First-principles data

crystal  space group  method  formation energy [eV per atom]
Mg2RuSc2  I4/mmm  r²SCAN  -0.35